Calculated properties

formula & symmetry & system & theory & result \\
\hline
GaPd$_8$Co$_2$ & C2/m & - & BEEF-vdW & density of states within about 0.4 eV of the Fermi level 1.000 states/eV per atom; spin polarisation near the Fermi level -52.13 %; largest spin moment on one atom 2.034 μB \\
BaMgCu & P4/nmm & +2% biaxial strain in the (001) plane & PET-OMAD-S (machine-learned potential) & volume 27.4 Å³ per atom \\